platinum cluster (n = 5) on a monolayer WS₂ support, lowest flat-lying form
functional: r2SCAN+rVV10
shortest Pt-Pt distance within the cluster: 2.55 Å
shortest distance to a surface S atom: 2.18 Å
net Bader charge on the cluster: -0.10 e
net Hirshfeld spin moment on the cluster: 1.3 μB
adhesion energy against the free cluster frozen in this shape (positive if bound): 4.17 eV

formation of SiH₂ClSiHCl₂ from SiHCl₃ and SiH₂ via gas-phase insertion
functional: PBE0-D3(BJ)//ωB97X-D3(BJ)
remark: the same calculation in ωB97M-V missed its lab check on activation energies
activation enthalpy at 298 K (from separated reactants, singlet path): -41.1 kJ/mol

bare (110)-oriented molybdenum surface, ordered monolayer of the alkyne C20H38 (R-C≡CH → RCC* + ½ H2, R = octadecyl), 4.77 molecules per nm², 1 per cell
functional: optB88-vdW on rev-vdW-DF2 geometries
remark: this kind of calculation missed its lab check; such changes were mostly too negative; noisy by about 0.05 eV
change in work function on coating: -0.82 eV

orthorhombic Pca21 HfO₂ in which Y atoms clustered next to one another take 12.5% of the metal sites and 3.12% of the O atoms are removed to balance the charge, stress-free, Hf28Y4O62 cell, single domain, axis 1 the long one and 3 along the polarization as counted from fluorite
functional: DFT-LDA
remark: not checked against measurements
piezoelectric constant d31: 1.0 pm/V
piezoelectric constant d32: -2.3 pm/V
piezoelectric constant d15: 4.2 pm/V
piezoelectric constant d24: 10.6 pm/V

niobium disilicide (NbSi₂) (P6₂22), V_Nb defect
functional: PBEsol + defect scattering theory
remark: not checked against measurements
residual resistivity in the dilute limit (averaged over directions): 74.1 μΩ cm per at.%

Co (0001), bare, reaction Hf(NMe2)4 → Hf(NMe2)3* + NMe2* (Hf(NMe2)4 = tetrakis(dimethylamido)hafnium) at a full inhibitor layer of butanethiol (bound by BuSH → C4H9S* + ½ H2; 6.1 per nm²), less one molecule per cell,, 1.47 nm² cell, gas at 10 Pa
functional: transition-state theory on r2SCAN+rVV10
remark: not checked against measurements; a structure isn't fully relaxed; a surface atom is drawn up, over an unknown barrier; from a constrained structure, not a true saddle; with estimated vibrations
log10 of the prefactor of the reaction from the adsorbed state in s⁻¹ (250 °C): 9.9
log10 of the rate constant of the reaction from the adsorbed state in s⁻¹ (250 °C): -32.1

elementary step SiICH₃* + * → CH₃* + SiI* on Si-terminated TiSi₂(111) in the C54 phase
functional: rev-vdW-DF2
remark: this method missed its lab check
activation barrier from the adsorbed reactant: 1.31 eV

3C-silicon carbide, K_C defect, charge +3, no free-carrier scattering, 1e20 defects/cm³
functional: PBEsol (partly with r2SCAN force constants) + T-matrix and Boltzmann transport
remark: the same calculation in r2SCAN missed its lab check on dopants that give free carriers; the defect's scattering is probably a little low; may not be converged in the phonon mesh; from a small supercell, whose images affect the defect strongly
reduction of the lattice thermal conductivity at 300 K: 61 %
added thermal resistivity at 300 K: 3.2 m K/kW

one Al atom on free-standing graphene with a divacancy whose 4 rim atoms each carry one H
functional: RPBE on r2SCAN+rVV10 geometries
remark: the same calculation in r2SCAN+rVV10 missed its lab check
binding energy (at its deepest site, against the free atom, positive if bound): 0.75 eV
energy relative to the free atom (at the transition state for passing through): 0.81 eV
energy relative to an adatom on the pristine sheet (at its deepest site): -0.10 eV
energy relative to an adatom on the pristine sheet (at the transition state for passing through): 1.46 eV

freestanding (111)-oriented ZrO₂ thin film 6 cation layers thick, cut from the ferroelectric orthorhombic Pca2_1 phase, polar axis c, bare
functional: r2SCAN+rVV10
remark: not checked against measurements
spacing between cation layers 1 and 2 (counted from the polarization's positive face): 2.950 Å
spacing between cation layers 2 and 3 (counted from the polarization's positive face): 2.990 Å
spacing between cation layers 3 and 4 (counted from the polarization's positive face): 2.986 Å
spacing between cation layers 4 and 5 (counted from the polarization's positive face): 2.982 Å
spacing between cation layers 5 and 6 (counted from the polarization's positive face): 2.968 Å

polar orthorhombic (Pca21) HfO₂ with Ca on 6.25% of the cation sites and compensating vacancies on 3.12% of the O sites, (001) film at 0% biaxial strain, one quasi-random Hf30Ca2O62 cell, single domain, axis 1 the long one and 3 along the polarization as counted from fluorite
functional: DFT-LDA
remark: not checked against measurements
elastic constant C11: 389 GPa
elastic constant C22: 382 GPa
elastic constant C33: 384 GPa
elastic constant C23: 134 GPa
elastic constant C13: 133 GPa
elastic constant C12: 162 GPa

(2,4-dimethylpentadienyl)(ethylcyclopentadienyl)ruthenium adsorbed on bare RuAl(110), coverage 1.00 per nm², intact
functional: rev-vdW-DF2
remark: the same calculation in r2SCAN+rVV10 missed its lab check; partly dissociated, with a bond stretched by over 18%
adsorption energy (negative if bound): -2.57 eV